PBE gives NbRu3O8 (space group Cmmm) an electronic DOS in a window of about ±0.4 eV centered on the Fermi energy of 0.544 states/eV per atom.